Simulation summary

Compound & Space group & Method & Δn(ω→0) in the IPA & Long-wavelength refractive index (IPA) \\
\hline
tetragonal BeZnTe2 & I-42d & r²SCAN with independent particles and HSE06's gap, at long wavelengths & 0.034 & 2.69 \\